DFT results

iridium monoboride(100) slab [No. 62], 11.5 Å film
functional: SCAN+rVV10
work function: 4.81 eV

Co3Ni2Ag [P-6m2], (11-20) surface, 5.1 Å film
functional: DFT-HSE06
remark: doubtful: the cells may be in different spin or electronic states, so their differences needn't come from the stated change
work function: 4.23 eV

Ta2NbRu2Cu, (110) film, about 8 Å thick, with Ir for the outermost Ru
functional: DFT-HSE06
work function: 4.28 eV

LaAuIn, (001) film, about 12 Å thick (on the ordered crystal's own axes), with Ca for the outermost La
functional: HISS+SOC
work function: 3.10 eV

Y3RhGa3Sn2(10-10) slab [No. 189], 6.2 Å film
functional: DFT-PBEsol
work function: 3.64 eV

ZrNbAlC(11-20) slab [No. 164], 8.0 Å film
functional: DFT (LDA)
work function: 3.47 eV

ζ-Fe2N-type CV2(110) slab, 10.6 Å film
functional: HSEsol
work function: 2.98 eV

CaY2Au2CuIn3(110) slab [No. 38], 7.1 Å film
functional: r2SCAN+SOC
work function: 3.29 eV

Au2Ag(100) slab [No. 63], 4.1 Å film
functional: DFT-PBEsol
remark: doubtful
work function: 5.00 eV

Cu5Sb, (010) film, about 8 Å thick
functional: HISS
work function: 4.44 eV

Ca6ZnGa [I4/mmm], (100) surface, 13.1 Å film
functional: DFT-PBEsol
work function: 2.96 eV

Ir3RhIn4(100) slab [No. 139], 4.6 Å film
functional: DFT-HSE06
work function: 4.63 eV